Calculated properties

| compound | space group | functional | shear modulus G [GPa] | elastic modulus [GPa] | Poisson's ratio (μ) | theoretical density [g/cm^3] | hydrostatic bulk modulus [GPa] | universal anisotropy index A^U | experiment |
|---|---|---|---|---|---|---|---|---|---|
| Sc3Rh2Ag | P4/mmm | r²SCAN | 44.9 | 120 | 0.33 | 7.02 | 119 | 0.09 | - |
| Co₃(P₂O₇)₂ | P1̄ | r2SCAN+U | 28.3 | 66.7 | 0.18 | 3.31 | 10.8 | 10 | - |
| ErIr3B2 | P6/mmm | r²SCAN | 136 | 350 | 0.28 | 16 | 268 | 0.38 | ErIr3B2 (C2/m): density = 16.16 g/cm³ (calculated from unit cell, X-ray diffraction) |
| EuCd₂Sb₂ | P3̄m1 | r2SCAN+rVV10 | 21.4 | 55.6 | 0.30 | 7.04 | 45.4 | 0.40 | - |
| Zr₃Te₂S₄ | P3m1 | r2SCAN+rVV10 | 21.3 | 52.5 | 0.23 | 4.76 | 27.7 | 3.3 | - |
| V₂MoTe₅Se | Cm | r2SCAN+rVV10 | 20.7 | 51.5 | 0.24 | 6.73 | 26.9 | 2.1 | - |
| Sr₂Zn₄AlSi₃ | P4̄m2 | r²SCAN | 43.9 | 109 | 0.24 | 4.73 | 69.4 | 0.06 | - |
| C₅H₅NCl₂ | P2₁/m | r2SCAN+rVV10 | 6.2 | 16.4 | 0.32 | 1.65 | 13.7 | 5.9 | - |
| Ba2Bi2O5 | P4/mmm | r²SCAN | 33.8 | 89.6 | 0.33 | 7.90 | 83.4 | 5.0 | - |
| La₄IrTeSe₂ | P2/m | r2SCAN+rVV10 | 32.6 | 83.7 | 0.29 | 7.23 | 64.9 | 1.0 | - |
| TmMoO4F | P21/c | r²SCAN | 44.8 | 117 | 0.30 | 6.15 | 99.7 | 0.10 | - |
| YZrCu₄ | P4/mmm | r²SCAN | 40.2 | 107 | 0.34 | 7.38 | 109 | 1.2 | - |
| V2Co3Zn | P4/mmm | r²SCAN | 97.3 | 249 | 0.28 | 8.05 | 190 | 0.61 | - |
| LaRh₃P₂ | C2/m | r²SCAN | 72.3 | 190 | 0.31 | 8.69 | 171 | 0.32 | - |
| NbWO4 | Cmmm | r2SCAN+U | 73.7 | 200 | 0.36 | 7.88 | 227 | 6.4 | - |
| 1T-HfS2 | P-3m1 | r2SCAN+rVV10 | 27.3 | 66.4 | 0.21 | 6.00 | 29.4 | 5.6 | density = 6.03 g/cm³ (hexagonal, theoretical density), bulk modulus = 31.9 GPa |